Calculated properties

Within r2SCAN+rVV10 on rescaled r2SCAN geometries, F bound to the Ir vacancy in IrO₂ (space group P4₂/mnm) (remark: not checked against measurements) is found to have a log₁₀ cv for 50% F trapping at 100 °C (cv in vacancies per host atom) of -17.9, a log₁₀ cv for 50% F trapping at 400 °C (cv in vacancies per host atom) of -10.1 and a log₁₀ cv for 50% F trapping at 800 °C (cv in vacancies per host atom) of -6.5.
Within PBE0-D3(BJ)//ωB97X-D3(BJ), dissociative electron attachment to gas-phase IF yielding F⁻ and I (remark: not checked against measurements) is found to have a thermochemical threshold at 0 K of -0.60 eV.
C-site B in 4H-SiC (C_k site, net magnetic moment 1 μB when the charge is 0 and 0 μB when it is -1) was studied in HSE06 (remark: from an extrapolated curve; such barriers missed their lab check, and real ones can be far lower), where its classical hole capture barrier at charge -1 from the configuration coordinate diagram equals 0.08 eV.
Within rev-vdW-DF2//r2SCAN+rVV10, the reaction N-H* + MoCl5 → N-MoCl4* + HCl at a full inhibitor layer of acetic acid (bound by AcOH + NH2* → C2H3O2* + NH3; 4.3 per nm²), less one molecule per cell, on amorphous Si₃N₄ with 4.3×10¹⁴ cm⁻² NH₂ and 4.3×10¹⁴ cm⁻² NH (surface cell area 1.16 nm²) (remark: not checked against measurements; its edge-sharing tetrahedra may be unusually reactive; one patch of a glass that a learned potential made; the by-product is still bonded; the slab has a lower form) is found to have an energy of the intermediate complex still containing the by-product with respect to the isolated reactants of -1.01 eV.
The reaction OH* + iPrOH → OiPr* + H2O (iPrOH = isopropanol) on amorphous SiO₂ with 4.1×10¹⁴ OH/cm² (cell footprint 1.45 nm², gas pressure set to 10 Pa) was studied in transition-state theory on optB88-vdW//r2SCAN+rVV10 (remark: r2SCAN+rVV10 missed its lab check on sticking probabilities; one patch of a glass that a learned potential made; the slab has a lower form), where its Ea(from adsorbed state, 250 °C) in the Arrhenius rate law equals 1.40 eV, its log10(k/s⁻¹) from the adsorbed state at 250 °C equals -1.9, its lg(k_rev/s⁻¹), T = 250 °C equals 5.2 and its log10 of the reactive sticking coefficient at 250 °C equals -8.4.
The reaction RuO4 → RuO3* + O* at a full inhibitor layer of pyridine (bound by pyridine → C5H4N* + ½ H2; 4.7 per nm²), less one molecule per cell, on bare Cu(111) surface (cell footprint 1.48 nm², gas pressure set to 10 Pa) was studied in transition-state theory on optB88-vdW//r2SCAN+rVV10 (remark: not checked against measurements; with estimated vibrations), where its Ea(from adsorbed state, 250 °C) in the Arrhenius rate law equals 0.56 eV, its log10(k/s⁻¹) from the adsorbed state at 250 °C equals 7.8, its lg(k_rev/s⁻¹), T = 250 °C equals 10.9 and its lg(rf / s⁻¹) per site, reverse reaction excluded, T = 250 °C equals 4.3.
Within r2SCAN, a B interstitial in BN (space group F4̄3m) (charge-state-specific ground-state geometry) (remark: not checked against measurements) is found to have an Ω_rel at q = 0 of 12.7 Å3, a biaxial strain coefficient of the defect formation energy ((001) plane, tensile positive), lowest value over all orientations, charge state 0 of -581 meV/%, a biaxial strain coefficient of the defect formation energy ((001) plane, tensile positive), highest value over all orientations, charge state 0 of -300 meV/%, a lowest slope of formation energy vs. tensile strain among defect orientations, uniaxial stress along [110], charge 0 of -292 meV/% and a maximum ∂E_form/∂ε over orientations, uniaxial tension along [110] with lateral relaxation, charge state 0 of -108 meV/%.
the technetium–antimony neutral-atom pair in isolation (lowest state found, φ defined by V(r) = (Z_1Z_2e²/4πε_0r)φ(r)) was studied in scalar-relativistic r2SCAN (remark: not checked against measurements; r2SCAN's free Tc atom has a configuration that isn't the lowest in CCSD(T)), where its Coulomb screening factor for atoms 1.1 Å apart equals 0.00574, its Coulomb screening factor for atoms 1.2 Å apart equals 0.00415, its Coulomb screening factor for atoms 1.3 Å apart equals 0.00296, its Coulomb screening factor for atoms 1.4 Å apart equals 0.00211, its Coulomb screening factor for atoms 1.5 Å apart equals 0.00147 and its Coulomb screening factor for atoms 1.6 Å apart equals 0.000984.